Computed values

Task: estimate the WC result for Ni$_{2}$Sc$_{3}$Zn (No. 123).
Answer: density of electronic states g(E) within roughly 0.2 eV on either side of the Fermi level 0.660 states/eV per atom

Task: estimate the HSE06 hybrid DFT result for AlTa (No. 63).
Answer: mean atomic volume 16.5 A^3/atom

Q: What does r2SCAN meta-GGA give for ordered Zn$_{0.5}$Cd$_{0.5}$P$_{2}$ (No. 7)?
A: The lowest ω$_{opt}$(Γ) (< 0 if imaginary) is 67.76 1/cm, the average electronic part of the relative permittivity is 8.944 and the mean long-wavelength refractive index is 2.991.

Q: What does WC give for CaF$_{6}$InV (No. 149)?
A: The maximum local spin moment is 1.807 μB.

Q: What does HSE06 hybrid DFT give for MnO (manganese(II) oxide) (No. 36) (under biaxial strain of -2% in the (001) plane)?
A: The calculated E$_{gap}$ is 1.95 eV.
Experimentally, unstrained MnO (Fm-3m) has a band gap of 3.7 eV.

Q: What does r2SCAN meta-GGA give for chalcostibite copper antimony disulfide (under biaxial strain of -2.4% in the (001) plane)?
A: The strain energy is 8.393 meV atom⁻¹ and the mean in-plane stress σ$_{∥}$ (positive = tensile) is -2.744 GPa.

Task: estimate the r2SCAN meta-GGA result for ordered CdS$_{0.5}$Se$_{0.25}$Te$_{0.25}$ (No. 119) (at p = 1.5 GPa).
Answer: length of lattice vector a 5.662 Å, c lattice constant 11.23 Å, mass density 6.644 g/cm3, ⟨d$_{NN}$⟩ 2.710 Å and mean Cd-site bond distance (CN = 6) 2.826 Å

Q: What does DFT (PBEsol) give for InGaAlAs3 (Cm)?
A: The hole effective mass (harmonic mean over directions) is 0.095 m0, the polycrystalline shear modulus in the Voigt-Reuss-Hill approximation is 35.55 GPa, the Hill-averaged Young's modulus is 90.26 GPa, the VRH Poisson's ratio is 0.270 and the Vickers hardness predicted by an empirical model is 5.368 GPa.

Task: estimate the PET-MAD-S 1.6 (machine-learned potential) result for Th4N4BrCl3 (I4mm).
Answer: mean atomic volume 20.1 A^3/atom

Q: What does r2SCAN+rVV10 give for Ga2Se2Te (R-3m) (+1% biaxial strain in the (0001) plane)?
A: The calculated E$_{gap}$ is 0.00 eV.

Q: What does DFT (PBEsol) give for CaPdSiN (P4/nmm)?
A: The mean atomic volume is 15.5 A^3/atom.

Task: estimate the r2SCAN meta-GGA result for Ag$_{3}$Sb$_{11}$ (No. 8).
Answer: average electron effective mass 0.30 m0

Q: What does SevenNet-l3i5 (machine-learned potential) give for Cl$_{6}$In$_{2}$LaRb (No. 146) (remark: without LO-TO splitting)?
A: The top zone-centre optical mode is 242 1/cm.

Task: estimate the DFT (PBEsol) result for BrCl$_{5}$Cs$_{3}$Lu (No. 1).
Answer: average electron effective mass 0.42 m0

Task: estimate the r2SCAN meta-GGA result for Au2CrInO4 (C2/m) (remark: not the ground state).
Answer: polycrystalline shear modulus in the Voigt-Reuss-Hill approximation 46.23 GPa, Hill-averaged Young's modulus 126.3 GPa, highest Gamma-point phonon wavenumber of the calculated cell 678.1 1/cm, maximum local spin moment 2.647 μB, VRH Poisson's ratio 0.366 and longitudinal acoustic velocity (polycrystalline average) 4.747 km/s

Task: estimate the PBEsol+SOC result for B$_{4}$CoCu$_{3}$Pr$_{2}$ (No. 21).
Answer: calculated E$_{gap}$ 0.00 eV

Task: estimate the DFT (PBEsol) result for AgNi$_{2}$W (No. 123).
Answer: mean atomic volume 13.2 A^3/atom

Task: estimate the r2SCAN meta-GGA result for Cs$_{2}$Mg$_{2}$S$_{4}$Sr (No. 12) (under biaxial strain of -0.8% in the (001) plane).
Answer: mean atomic volume 29.5 A^3/atom

Q: What does DFT (PBEsol) give for AgSe$_{2}$Y (No. 164) (remark: without LO-TO splitting)?
A: The top zone-centre optical mode is 203 1/cm.

Task: estimate the r2SCAN meta-GGA result for ordered Mg$_{0.5}$Zn$_{0.5}$Se (No. 160).
Answer: orientation-averaged phonon thermal conductivity at 300 K 13.60 W/(m·K), κ$_{L}$ perpendicular to c at 300 K 14.18 W/(m·K), c-axis κ$_{lat}$ at 300 K 12.45 W/(m·K) and lattice thermal conductivity (κ$_{xx}$ + κ$_{yy}$ + κ$_{zz}$)/3 at 300 K with one isotope per element 14.50 W/(m·K)

Task: estimate the HSE06 hybrid DFT result for KIBr2 (P63/mmc).
Answer: mean atomic volume 50.1 A^3/atom

Task: estimate the TM result for AlGa$_{2}$P$_{3}$ (No. 119) (under biaxial strain of +1.5% in the (001) plane).
Answer: mean atomic volume 20.4 A^3/atom

Q: What does HSE06 hybrid DFT give for HfNiRuSi$_{2}$ (No. 119)?
A: The calculated E$_{gap}$ is 0.00 eV.

Q: What does DFT (PBEsol) give for As$_{6}$Ga$_{7}$N (No. 119)?
A: The E$_{f}$ is -0.22 eV atom⁻¹.